Calculated properties

Q: What does a mean-field microkinetic model on RPBE//rev-vdW-DF2 (worse than guessing on published processes) give for thermal atomic layer deposition of W on W(110) from W(CO)6 and H2O, with W(CO)6 dosed first (doses: 10 Pa for 2 s then 100 Pa for 10 s, with 5 s purges) (remark: this model missed its lab check; the model has no sink for the precursor's carbon, so any that stays limits growth; saturation is unsure, as dense layers rebuild the surface; no growth of W; that may be false, as this functional puts deposition too far uphill)?
A: The net W GPC at 100 °C is 0.00 atoms/nm² and the net W GPC at 200 °C is 0.00 atoms/nm².